First-principles data

Task: estimate the r2SCAN+U result for Li7Mn9Rh7O32 (P1, triclinic).
Answer: crystal density 5.17 g/cm³ and energy above the convex hull of competing phases 8 meV per atom

Q: What does r2SCAN+rVV10 give for CuAuGeSe3 (P-1, triclinic)?
A: The crystal density is 6.81 g/cm³, the energy above the convex hull of competing phases is 86 meV per atom and the cohesive energy (E_coh) is 3.51 eV per atom.

Q: What does r2SCAN+rVV10 give for a NiTe3O8(321) slab (Ia-3, cubic) (nonmagnetic calculation) (remark: may be polar)?
A: The surface energy γ is 1.17 J/m^2.

Q: What does r2SCAN+rVV10 give for YbSiBr6 (P-31m, trigonal)?
A: The crystal density is 4.19 g/cm³, the energy above the convex hull of competing phases is 62 meV per atom and the cohesive energy (E_coh) is 3.34 eV per atom.

Q: What does r2SCAN give for Ta2PtSn3 (P-3m1, trigonal)?
A: The crystal density is 10.82 g/cm³, the energy above the convex hull of competing phases is 98 meV per atom, the cohesive energy (E_coh) is 5.42 eV per atom and the density of states at the Fermi energy is 0.53 per eV per atom.

Q: What does r2SCAN+U give for CuMoO3 (C2/c, monoclinic)?
A: The E_form is -1.47 eV per atom.

Q: What does r2SCAN+rVV10 give for LaGeP2 (P-1, triclinic)?
A: The E_form is -0.85 eV per atom.

Q: What does PBEsol give for a CoPd3S(12-32) slab (R-3c, rhombohedral)?
A: The surface energy γ is 1.32 J/m^2.

Task: estimate the r2SCAN result for Al3Sn2F17 (C2/m, monoclinic).
Answer: average discharge voltage to a 1.5 V cutoff vs. Li metal 3.15 V, capacity for lithium uptake on discharge to 1.5 V 334 mAh/g and relative volume change upon reaction with lithium down to 1.5 V 34 %

When BeO (P63mc) is measured, the cohesive energy is 281 kcal/mol (atomization energy per formula unit).
Q: What does AFQMC on cohesion (with the RPA's size correction) give for wurtzite beryllium monoxide (P6_3mc, hexagonal)?
A: The auxiliary-field QMC cohesive energy E_coh is 6.19 eV per atom and the relative correlation contribution to the cohesive energy is 24 %.

Task: estimate the r2SCAN result for a MoRu3(10-10) slab (P6_3/mmc, hexagonal).
Answer: surface energy γ 2.73 J/m^2

Q: What does r2SCAN+rVV10 give for Mn2Au3Sb3 (P31)?
A: The crystal density is 9.45 g/cm³, the energy above the convex hull of competing phases is 47 meV per atom, the cohesive energy (E_coh) is 3.50 eV per atom and the density of states at the Fermi energy is 0.28 per eV per atom.

Task: estimate the r2SCAN result for a half-Heusler LiCaAs(211) slab.
Answer: surface energy γ 0.83 J/m^2

Q: What does r2SCAN give for Ba3Ta4O12 (P4/mmm, tetragonal)?
A: The E_form is -3.21 eV per atom.

Q: What does r2SCAN give for an ErFeC(001) slab (P4_2/mmc, tetragonal)?
A: The surface energy γ is 2.14 J/m^2.

Q: What does r2SCAN give for Er2Mn3Co4B6 (R-3m, rhombohedral)?
A: The crystal density is 7.84 g/cm³, the energy above the convex hull of competing phases is 188 meV per atom and the density of states at the Fermi energy is 0.23 per eV per atom.

Task: estimate the HSEsol result for Fr2AgAlF6 (R-3m, rhombohedral).
Answer: computed band-gap energy 5.17 eV

Q: What does r2SCAN+U give for Fe2MoO5 (P21/m)?
A: The bulk modulus K is 94 GPa.

Task: estimate the r2SCAN result for an Ag3Mn(NO3)F6(101) slab (P1, triclinic) (a different cut) (remark: may be polar).
Answer: surface energy γ 0.45 J/m^2

Q: What does r2SCAN+DMFT at 600 K with a fixed double counting, paramagnetic give for Ti2Co2NiCuIn2 (P-4m2, tetragonal) (double counting: fixed, bands: r2scan, kelvin: 600)?
A: The largest long-lived local moment along one axis in paramagnetic DMFT is 0.44 μB.

Q: What does PBEsol+DMFT at 600 K with a fixed double counting, paramagnetic give for YThFe4B4 (P4/mmm, tetragonal) (double counting: fixed, bands: pbesol, kelvin: 600)?
A: The PM-state E_gap (DMFT) is 0.0 eV, the m*/m_band (DMFT) is 1.75, the γ_DMFT per f.u. is 61.1 mJ/(mol K²), the largest long-lived local moment along one axis in paramagnetic DMFT is 0.66 μB and the largest single-axis instantaneous local moment from dynamical mean-field theory is 1.86 μB.

Q: What does r2SCAN give for TiCo5Bi (P4/mmm)?
A: The V/N is 14.9 A^3/atom.

Task: estimate the HSE06 result for BeCN2 (I-4m2, tetragonal).
Answer: computed direct band gap 5.52 eV

Q: What does r2SCAN+DMFT at 600 K with a fixed double counting, paramagnetic give for ScTiCo2 (Fm-3m, cubic) (double counting: fixed, bands: r2scan, kelvin: 600)?
A: The PM-state E_gap (DMFT) is 0.0 eV and the largest long-lived local moment along one axis in paramagnetic DMFT is 0.30 μB.

Q: What does r2SCAN+U give for TiV2O4 (P-3m1, trigonal)?
A: The crystal density is 4.31 g/cm³ and the energy above the convex hull of competing phases is 170 meV per atom.

Task: estimate the r2SCAN result for Fe9Pd3N2 (P-3m1, trigonal).
Answer: largest local moment 2.82 μB, magnetic polarization J 1.86 T, absolute DOS spin polarization at EF 60 % and ferromagnetic stabilization energy relative to the lowest competing magnetic order 95 meV per magnetic atom

Task: estimate the r2SCAN result for Cs2TeI4Cl2 (C2/m, monoclinic).
Answer: computed band-gap energy 1.86 eV

Task: estimate the HSE06 result for CuOsO3 (R-3c, rhombohedral).
Answer: E_form -0.69 eV per atom

Q: What does r2SCAN give for Tb2Mn2O5 (Cm) (remark: not an altermagnet)?
A: The transport spin polarization for the optimal current direction is 0.00 %, the largest altermagnetic band splitting is 0.00 eV and the avg. altermagnetic splitting ΔE_avg is 0.000 eV.

Task: estimate the r2SCAN+rVV10 result for Ca2SBr2 (P-3m1, trigonal).
Answer: modulus of rigidity (G) 14 GPa and Young's modulus 35 GPa

Task: estimate the r2SCAN+rVV10 result for MnZn2Ga2P4 (P222_1, orthorhombic).
Answer: crystal density 4.44 g/cm³, energy above the convex hull of competing phases 15 meV per atom and cohesive energy (E_coh) 3.43 eV per atom

Task: estimate the r2SCAN result for Zr4CoPd4Pb4 (P-43m, cubic).
Answer: E_form -0.51 eV per atom